{"compound": "β-ZrF4(100) slab", "system": "reaction ZrH* + F* + H2(g) → ZrH2* + HF(g) at a top Zr atom (originally bonded to 6 F), 1.54 nm² cell", "method": "HSE06-D3(BJ)//r2SCAN+rVV10", "remark": "not checked against measurements", "ligand-uptake reaction energy [eV]": 1.97}
{"compound": "gas-phase dissociation LaMe3⁻ → LaMe2 + CH3⁻", "method": "ωB97M-V//ωB97X-D3(BJ)", "remark": "not checked against measurements", "dissociation energy D_0 [eV]": 3.35}
{"compound": "MgF2 (110)", "system": "reaction Mg* + 2 F* + DME(g) → Mg vacancy + MgF2(DME)(g) (DME = 1,2-dimethoxyethane) at a top Mg atom (originally bonded to 5 F), 1.58 nm² cell", "method": "ωB97M-V//r2SCAN+rVV10", "remark": "not checked against measurements", "overall reaction energy per atom removed [eV]": 4.20}
{"compound": "clean (110) surface of molybdenum", "system": "reaction GaMe3 → GaMe2* + Me* (GaMe3 = trimethylgallium) at a full inhibitor layer of butanethiol (bound by BuSH → C4H9S* + ½ H2; 5.9 per nm²), less one molecule per cell,, 1.54 nm² cell", "method": "rev-vdW-DF2//r2SCAN+rVV10", "remark": "not checked against measurements; the top may be a constrained point on the way into the layer", "transition-state level, with the zero of energy at the separated reactants [eV]": 0.39}
{"compound": "amorphous La2O3", "system": "one H2O molecule, at one cell's lowest site, centred 2.48 Å from the nearest atom of the undisturbed glass, closest contact H to O 1.47 Å, at rest", "method": "r2SCAN+rVV10", "remark": "a learned potential made the glass; for the intact gas, which may also react with the glass; a structure isn't fully relaxed", "highest harmonic eigenfrequency of the guest with the glass immobilised [cm-1]": 2920, "ω_harm of the guest (2nd highest mode, fixed host) [cm-1]": 2170, "3rd highest guest harmonic frequency in the frozen-host approximation [cm-1]": 1560, "4th highest harmonic frequency of the guest (host atoms fixed) [cm-1]": 1150, "5th highest harmonic frequency of the guest (host atoms fixed) [cm-1]": 1100, "6th highest harmonic frequency of the guest (host atoms fixed) [cm-1]": 870}
{"compound": "gas-phase dissociation Htriaz → CH3CHNNNHCH(CH3)2 + CH3", "system": "parent molecule: 1,3-diisopropyltriazene", "method": "r2SCAN-D4//ωB97X-D3(BJ)", "remark": "not checked against measurements", "bond dissociation energy (BDE) at 0 K [eV]": 2.59}
{"compound": "bare Ru(0001)", "system": "reaction C5H7O2* + H2 → Hacac + H* at a full inhibitor layer of acetylacetone (enol) (bound by Hacac → C5H7O2* + ½ H2; 2.5 per nm²), 1.57 nm² cell", "method": "RPBE//r2SCAN+rVV10", "remark": "r2SCAN+rVV10 missed its lab check on layers' densities and losses; the adsorbed molecule has a nearly broken bond", "Ea from the adsorbed state [eV]": 0.38}
{"compound": "In-Ga-O in the amorphous phase (In:Ga at. ratio 1:1)", "system": "In atom (bonded to 5 O and 1 H; to 6 O without the defect; 1.97 Å from the defect) at an O vacancy holding one H (charge +1; as H on metal; the missing O was bonded to 1 In and 2 Ga; nearest metals Ga at 1.8 Å, In at 2.0 Å, Ga at 2.7 Å, Ga at 3.0 Å and In at 3.2 Å)", "method": "HSE06 on r2SCAN geometries", "remark": "such values missed their lab check, which had only other elements; a learned potential made the glass", "C_Q(¹¹⁵In) [MHz]": 190}